DFT results

According to r²SCAN, a Ga atom (bonded to 4 O; 3.79 Å from the defect) at interstitial H (charge -1; as a hydroxyl; nearest metals Zn at 2.4 Å, Zn at 2.4 Å, Zn at 2.5 Å, Zn at 2.5 Å and Ga at 2.6 Å) in low-density a-InGaZnO4 (ρ = 4.75 g/cm³) (remark: such values missed their lab check; a learned potential made the glass; it may ionize in a larger cell; metals trap two of the electrons, and in HSE06 such forms are almost never as stable as charge +1; the sign means little, as η is near 1) has a ⁷¹Ga C_Q of -13.7 MHz and an electric field gradient asymmetry parameter of 0.93.